{"formula": "Ag3GeF7", "sg": "Cm", "case": "electrons", "xc": "HSE06 + spin-orbit coupling", "Seebeck coefficient α for a doping density of 1e+18/cm³ at room temperature [μV/K]": -422, "Seebeck coefficient α for a doping density of 1e+19/cm³ at room temperature [μV/K]": -230, "Seebeck coefficient α for a doping density of 1e+20/cm³ at room temperature [μV/K]": -78}
{"formula": "CsMnF4", "sg": "P4/n", "case": "at 300 K", "xc": "r2SCAN+U", "κL along a [W/(m·K)]": 1.1, "lattice thermal conductivity along the b axis [W/(m·K)]": 1.1, "LTC along the c-axis [W/(m·K)]": 0.59}
{"formula": "ThCu2", "sg": "P6/mmm", "xc": "DFT-r2SCAN", "dν/dP of the highest-wavenumber mode [cm-1/GPa]": 3.5, "Grüneisen constant of the highest-frequency vibration": 1.81, "smallest Gruneisen parameter of phonon modes at 50 cm-1 and above": 1.0, "bulk modulus [GPa]": 98}
{"formula": "PdCr2O6", "sg": "Pnnm", "xc": "r2SCAN+U", "square root of the per-axis mean-square displacement (MSD) of Pd at 298 K [angstrom]": 0.051, "square root of the per-axis mean-square displacement (MSD) of Cr at 298 K [angstrom]": 0.056, "square root of the per-axis mean-square displacement (MSD) of O at 298 K [angstrom]": 0.068}